First-principles data

crystal; system; theory; remark; result
interstitial H in a non-crystalline In-Sn-Zn mixed oxide (In:Sn:Zn = 3:1:2 by moles of metal); charge -1, as a hydroxyl whose O is bonded to Zn at 2.05 Å, Zn at 2.19 Å, In at 2.22 Å, In at 2.54 Å, with the next O 1.69 Å from H; r²SCAN; "a learned potential made the glass; this method's wavenumbers just missed their lab check"; "O-H stretching mode frequency (harmonic) 3048 cm⁻¹; R_O-H 0.996 Å; Bader charge on H 0.61 e"
amorphous SiO₂ film surface with an areal OH density of 4.1/nm²; "reaction O-[C3H9Si]* + Zr(NMe2)4 → O-Zr(NMe2)3* + [C3H9Si]NMe2 (Zr(NMe2)4 = tetrakis(dimethylamido)zirconium) at a full inhibitor layer of (dimethylamino)trimethylsilane (bound by SiMe3(NMe2) + H* → SiC3H9* + C2H7N; 2.8 per nm²), less one molecule per cell,, supercell area of 1.45 nm²"; r2SCAN+rVV10; "one patch of a glass that a learned potential made; the slab has a lower form"; "Si–N distance of the forming or breaking bond in the activated complex 2.57 Å; Zr–O distance of the forming or breaking bond in the activated complex 3.62 Å; Si–O distance of the forming or breaking bond in the activated complex 1.75 Å; Zr–N distance of the forming or breaking bond in the activated complex 2.18 Å"
the reaction AlH2F* → AlHF* + H* on Al-terminated Al3Ti(110); -; harmonic transition-state theory on RPBE//rev-vdW-DF2; -; "200 °C forward rate constant, log10(k/s⁻¹) 9.7; 300 °C forward rate constant, log10(k/s⁻¹) 10.4; 400 °C forward rate constant, log10(k/s⁻¹) 10.8; base-10 logarithm of the per-site reverse rate constant in s⁻¹ at 300 °C and unit coverages 11.0; log10 of the reactive uptake coefficient per gas-surface collision at T = 300 °C 0.0"
gas-phase ligand exchange Si(CH3)3(N(CH3)2) + AlH3 → SiH(CH3)3 + AlH2(N(CH3)2); -; transition-state theory with Eckart tunneling on ωB97M-V//ωB97X-D3(BJ); "not checked against measurements; overstated, as the saddle lies below the reactants"; "base-10 logarithm of the limiting high-pressure rate constant k∞ in cm³ molecule⁻¹ s⁻¹ at 100 °C -13.8; base-10 logarithm of the limiting high-pressure rate constant k∞ in cm³ molecule⁻¹ s⁻¹ at 200 °C -14.0; base-10 logarithm of the limiting high-pressure rate constant k∞ in cm³ molecule⁻¹ s⁻¹ at 300 °C -14.1; base-10 logarithm of the limiting high-pressure rate constant k∞ in cm³ molecule⁻¹ s⁻¹ at 400 °C -14.2"
bare monoclinic ZrO2(-111); "N atom (in H6NSi2; bonded to 2 Si, and to Zr of the surface) of reacted trisilylamine (split into SiH3 (on O) and H6NSi2 (on Zr)), coverage 0.75 per nm²"; r2SCAN+rVV10; other products may be lower; "min. N-Si bond distance 1.70 Å; d_max(N–Si) 1.71 Å; distance from adsorbate N to the bonded surface Zr atom 2.18 Å; height along the surface normal, measured from the adsorbate-free slab's topmost heavy atom 0.9 Å"
AsH3 adsorbed on hydroxylated α-Al2O3(0001), with 15.3 bridging OH per nm²; coverage 0.73 per nm², intact; r2SCAN+rVV10; -; "adsorbate charge state from Bader charge analysis (net charge, electron gain negative) 0.01 e; vacuum-level change caused by the adsorbate 0.09 eV"
gaseous CoI⁻; quartet, anion of: cobalt monoiodide; B2GP-PLYP-D3(BJ)//ωB97X-D3(BJ); "the doublet is spin-contaminated, so the true gap may differ much; a ground state's spin is unsure"; electronic energy difference E(doublet) − E(quartet) -0.13 eV
otherwise clean Si(001)-2×1 with one C atom occupying the closest equivalent top site that is not bonded to the site; "reaction SiH2Cl* → SiHCl* + H* (decomposition of an adsorbed fragment; the group's H moves to a surface Si atom that is three or more bonds from its site, and its Si atom bonds to a surface C atom that is two bonds from its site) at the two atoms of one dimer (Si-SiH2Cl and Si-Cl), surface supercell of 2.36 nm²"; transition-state theory on RPBE//r2SCAN+rVV10; "r2SCAN+rVV10 missed its lab check on barriers; a lower path may exist; the reference surface relaxed to a lower form"; "base-10 logarithm of the barrier-crossing rate constant in s⁻¹ at 400 °C 1.6; base-10 logarithm of the barrier-crossing rate constant in s⁻¹ at 600 °C 4.1; base-10 logarithm of the barrier-crossing rate constant in s⁻¹ at 800 °C 5.7; base-10 logarithm of the barrier-crossing rate constant in s⁻¹ at 1000 °C 6.8"
(Y,Ga):Hf₀.₅Zr₀.₅O₂, tetragonal P42/nmc, 3.12% Y plus 3.12% Ga cation-site substitution with compensating vacancies on 1.56% of O sites; stress-free, Hf₁₅Zr₁₅YGaO₆₃ SQS supercell, one configuration; r2SCAN+rVV10; the tetragonal cell is distorted, and is tetragonal only on average; "effective CN of Y 7.6; mean bond distance of Y to its bonded neighbours 2.318 Å; effective CN of Hf 6.5; mean bond distance of Hf to its bonded neighbours 2.127 Å; effective CN of Zr 6.6; mean bond distance of Zr to its bonded neighbours 2.146 Å"
NH₂(ad) on a Rh(111) slab preloaded with 1.9 acac ligands per nm²; 1.57 nm² cell, acac: acetylacetonate; rev-vdW-DF2; "this method missed its lab check on clean surfaces; the clean surface's cell may differ in width"; change in adsorption energy relative to the clean surface (positive = weaker binding) -0.04 eV
gas-phase dissociative ionization e⁻ + AuMe2 → AuMe + CH3⁺ + 2 e⁻; -; CCSD(T)//ωB97X-D3(BJ); not checked against measurements; thermochemical threshold at 0 K 10.79 eV
CHCHC(O)CHCCHC(ads) → CCHC(O)CHCCHC(ads) + H(ads) on the Ru(0001) surface; -; harmonic transition-state theory on r2SCAN+rVV10//rev-vdW-DF2; the same calculation in rev-vdW-DF2 missed its lab check on barriers; "200 °C forward rate constant, log10(k/s⁻¹) 11.4; 300 °C forward rate constant, log10(k/s⁻¹) 11.8; 400 °C forward rate constant, log10(k/s⁻¹) 12.0; base-10 logarithm of the per-site reverse rate constant in s⁻¹ at 300 °C and unit coverages 7.5"